DFT results

We ran TASK on a near-interface C_Si defect in SiO<sub>2</sub>/4H-SiC(11-20) (d = 2.1 Å from interface 2 into a-SiO<sub>2</sub>, local coordination 4 × O) (remark: one site in one model; the same calculation in HSE06 missed its lab check) and found that its (+1/0) charge transition level above the VBM of 4H-SiC is 1.17 eV.